Computed values

bare W2N(001) with the tetragonal β-Mo2N structure, HfCl4 adsorbed on a full inhibitor layer of (dimethylamino)trimethylsilane (bound by SiMe3(NMe2) → SiC5H14N* + ½ H2; 2.0 per nm²), less one molecule per cell,, supercell area of 1.46 nm² by r²SCAN+rVV10 (remark: its electronic state is in doubt; the slab has a lower form) => d_min(Cl_molecule–W_surface) 2.48 Å, d_min(Hf_molecule–W_surface) 3.00 Å, height of the precursor Hf atom above the topmost heavy atom of the undisturbed layer -2.7 Å, adsorbate net charge from Bader analysis -0.73 e
W(110) (clean surface), HfCl4 adsorbed on a full inhibitor layer of benzenethiol (bound by PhSH → C6H5S* + ½ H2; 2.0 per nm²), less one molecule per cell,, supercell area of 1.48 nm² by r²SCAN+rVV10 => d_min(Cl_molecule–W_surface) 2.57 Å, d_min(Hf_molecule–W_surface) 2.79 Å, height of the precursor Hf atom above the topmost heavy atom of the undisturbed layer 0.2 Å, adsorbate net charge from Bader analysis -0.84 e